orthorhombic Mg2Pb3S4Se (Imm2, orthorhombic), +2.25% shear strain between [001] and [100] | DFT-PBEsol | E_strain 1.429 meV atom⁻¹ | shear stress component 0.811 GPa
orthorhombic LuYNi2In intermetallic (Amm2, orthorhombic), +1% biaxial strain in the (100) plane | MACE-MPA-0 (machine-learned potential) | E_strain 1.399 meV atom⁻¹ | half-trace of the in-plane stress tensor (compression negative) 1.106 GPa
yellow indium triiodide, -1.5% biaxial strain in the (001) plane | PET-MAD-S 1.6+D3(BJ) (machine-learned potential) | E_strain 0.915 meV atom⁻¹ | half-trace of the in-plane stress tensor (compression negative) -0.241 GPa
tetragonal BaSrHf2O6 (barium strontium hafnium oxide) (P4/mmm, tetragonal), +1.5% biaxial strain in the (110) plane, other dimensions held | PET-OMAD-S (machine-learned potential) | E_strain 7.434 meV atom⁻¹ | half-trace of the in-plane stress tensor (compression negative) 5.460 GPa